Computed values

* TaAu(110) slab (space group P4/mmm), 12.2 Å slab: DFT-LDA (remark: doubtful: it includes the strain energy of another functional's geometry) specific surface energy 2.30 J/m2
* Zr4NbN4(100) slab (space group I4/m), 7.1 Å slab: DFT (PBEsol) work function Φ 2.60 eV
* MgMnAu2(110) slab (space group Fm-3m), 9.0 Å slab: r2SCAN+rVV10 net magnetic moment μ 1.13 μB/atom
* AuCoO2 (space group R-3m): r2SCAN+rVV10 formation energy from the elements -0.98 eV/atom
* GaAl7Sb8 (space group P3m1), Sn_Al defect (site 3 of 7), 1 of 21 replaced: BEEF-vdW computed highest occupied to lowest unoccupied eigenvalue gap 0.000 eV
* Cd3STe2(11-20) slab (space group P3m1), 4.4 Å slab: r2SCAN meta-GGA E_vac − E_VBM 5.81 eV
* BaIr2GaSn (space group P4/nmm): MACE-MPA-0 (machine-learned potential) Voigt–Reuss–Hill shear modulus 28.48 GPa, polycrystalline Young's modulus (Hill) 77.44 GPa, elastic modulus C11 131.4 GPa, elastic modulus C12 57.96 GPa, elastic modulus C13 83.06 GPa, elastic modulus C33 118.3 GPa
* Sc2InAlN4(110) slab (space group P4mm), 11.1 Å slab: PET-OMat-S (machine-learned potential) specific surface energy 0.78 J/m2
* WMo2S4Te2 (space group Cm), nanosheet, 1-layer: HSE06+D3 computed minimum vertical band gap 2.037 eV
* Mg2PtAl (space group P63/mmc): PET-OMAD-S (machine-learned potential) volume per atom 17.6 Å³/atom
* Cu8In (space group I4/mmm): rev-vdW-DF2 (remark: doubtful: it includes the strain energy of another functional's geometry) formation energy from the elements 0.03 eV/atom
* Sc2SbSe (space group Pnma), (001) surface, 13.4 Å film: HSE06 hybrid DFT work function Φ 2.49 eV